Calculated properties

Formula & Space group & Functional & Result & measured \\
\hline
potassium protactinium bromide K3PaBr6 & P21/c & r2SCAN+rVV10 & calculated Eg^dir 0.79 eV; calculated Eg (with SOC) 0.63 eV & - \\
AlSiO3 & P-31m & HSE06 & calculated Eg^dir 7.20 eV; calculated Eg (with SOC) 6.82 eV & - \\
Al4SiO8 & C2/m & HSE06 & calculated Eg^dir 6.68 eV; calculated Eg (with SOC) 6.63 eV & Al4SiO8 (mullite, Pbam): band gap 7.7 eV (single crystal, electron energy loss) \\
Fr3GaF6 & Fm-3m & HSE06 & calculated Eg^dir 7.64 eV; calculated Eg (with SOC) 6.91 eV; calculated minimum direct band gap with spin-orbit coupling 7.46 eV & - \\
C10H9CuN2O8 & P-1 & r2SCAN+rVV10 & calculated Eg^dir 0.98 eV & - \\
thorium plutonium nitride Th3PuN6 & P-1 & HSE06 & calculated Eg^dir 1.96 eV & - \\
indium aluminum telluride InAlTe3 & Cc & HSE06 & calculated Eg^dir 1.86 eV; calculated Eg (with SOC) 1.43 eV; calculated minimum direct band gap with spin-orbit coupling 1.66 eV & - \\
Cu2EuBaSe2F2 & P4mm & HSE06 & calculated Eg^dir 2.23 eV & - \\
lithium actinium osmium hydride LiAcOsH6 & P-6m2 & HSE06 & calculated Eg^dir 1.34 eV; calculated Eg (with SOC) 0.51 eV; calculated minimum direct band gap with spin-orbit coupling 1.22 eV & - \\
thallium zirconium fluoride Tl3ZrF7 & R3m & HSE06 & calculated Eg^dir 4.57 eV; calculated Eg (with SOC) 4.19 eV; calculated minimum direct band gap with spin-orbit coupling 4.44 eV & - \\
Ag4SBr2 & P21/m & HSE06 & calculated Eg^dir 2.11 eV; calculated Eg (with SOC) 1.58 eV & - \\
CePO4Cl & C2/m & HSE06 & calculated Eg^dir 2.24 eV; calculated Eg (with SOC) 2.12 eV; calculated minimum direct band gap with spin-orbit coupling 2.14 eV & - \\
Sb5O10P & P212121 & HSE06 & calculated Eg^dir 4.33 eV; calculated Eg (with SOC) 4.26 eV; calculated minimum direct band gap with spin-orbit coupling 4.26 eV & - \\
IrMnAsO6 & P-31c & HSE06 & calculated Eg^dir 0.61 eV & - \\
Li5PSe4F2 & Amm2 & r2SCAN & calculated Eg^dir 1.86 eV & - \\
Ga2Ag2Se3S & C2 & HSE06 & calculated Eg^dir 1.65 eV; calculated Eg (with SOC) 1.62 eV & - \\